First-principles data

r2SCAN gives Ca6BiO8 (space group Fm-3m) a bulk modulus of elasticity of 99.5 GPa.
r²SCAN+rVV10 predicts that Rb3MgPa3S8 (space group R-3m) has a net spin moment of 0.27 μ_B/atom.
r²SCAN+rVV10 predicts that La4Cu3Sb8 (space group I-42m, #121) has a volume of 26.1 Å3/atom.
r²SCAN+U shifted to the HSE06 gap predicts that Li2Mn(AsO4)(CO3) (space group P21/m, #11) has a long-wavelength limit of the optical refractive index n∞ of 1.73, a clamped-ion dielectric permittivity ε(∞) of 3.01, a n(589 nm) of 1.78, a static electronic birefringence of 0.161, a refractive-index anisotropy at 589 nm of 0.192 and a Vd of 18.
r2SCAN gives Er3Cu4Sn4 (space group Immm) a nearest-neighbour spacing d(Cu–Cu) of 2.59 angstrom, a distance between the nearest copper and tin atoms of 2.60 angstrom and a distance between the nearest erbium and tin atoms of 3.01 angstrom.
r2SCAN predicts that Y3Pd2Au (space group P4/mmm) has a ΔEf of -0.89 eV per atom.
r²SCAN+rVV10 predicts that Ba3NbAs4 (space group Pnma, #62) has a volume of 31.2 Å3/atom.
r2SCAN predicts that MgCo6GaC2 (space group Fm-3m, #225) has a theoretical bandgap energy of 0.00 eV.